Task: estimate the r2SCAN meta-GGA result for NTaTi (P3m1, trigonal).
Answer: cell volume per atom 12.8 Å3/atom